Sn3SiGe4 (space group Cm), +1.5% uniaxial strain along [001] / DFT (PBEsol) / mean atomic volume: 27.0 Å³ per atom
Al$_2$RuW (space group I4/mmm, No. 139) / WC / density of electronic states g(E) within roughly 0.2 eV on either side of the Fermi level: 0.726 states/eV per atom / average Fermi velocity: 5.149 10⁵ m/s
Ti$_2$MgCaO$_6$ (space group R3, No. 146) / revTPSS / calculated electronic band gap: 3.65 eV
ordered In$_{0.25}$Al$_{0.75}$P$_{0.5}$Sb$_{0.5}$ (space group P$\bar{4}$m2, No. 115) / DFT (PBEsol) / calculated smallest direct gap: 1.008 eV
Bi$_2$ZnF$_8$ (space group C2/m, No. 12) / DFT (PBEsol) / hole conductivity effective mass (directional harmonic mean): 1.525 m_0 / G$_H$: 25.68 GPa / VRH Young's modulus: 68.47 GPa / VRH Poisson's ratio: 0.333 / speed of sound (longitudinal, polycrystalline): 3.924 km/s
Pb6S3Se2Te (space group C2/m) / DFT (PBEsol) / mean atomic volume: 27.8 Å³ per atom
ZnNaSeH (space group R$\bar{3}$m, No. 166), (11$\bar{2}$0) biaxial strain, ε = -0.75% / DFT (PBEsol) / total (electronic + ionic) dielectric constant: 10.2
Ba5SrS2Se4 (space group C2/m) / MACE-MPA-0+D3(BJ) (machine-learned potential) / E$_{form}$: -2.14 eV atom⁻¹
Mg4TaNbN6 (space group Cm) / r2SCAN meta-GGA (remark: without LO-TO splitting) / highest Γ-point phonon frequency: 852 cm^-1
Hf$_2$GeN (space group P6$_3$/mmc, No. 194), (0001) biaxial strain, ε = -1.2% / HSE06 hybrid DFT (remark: without LO-TO splitting) / highest Γ-point phonon frequency: 555 cm^-1
Cu$_2$SrTe$_2$ (space group I4/mmm, No. 139) / PET-MAD-S 1.6 (machine-learned potential) / E$_{form}$: -0.75 eV atom⁻¹
HfV3N4 (space group Pmm2) / HSE06 hybrid DFT (remark: doubtful: it includes the strain energy of another functional's geometry) / E$_{form}$: -1.21 eV atom⁻¹